Simulation summary

K2Ba3Fe8Co2As10 (C2/m, #12), element: As / DFT (r2SCAN) / principal EFG component Vzz at As: 2.62 10²¹ V/m² / ηQ(As): 0.56 / CQ(⁷⁵As): 19.7 MHz / ⁷⁵As nuclear quadrupole resonance (NQR) frequency: 10.3 MHz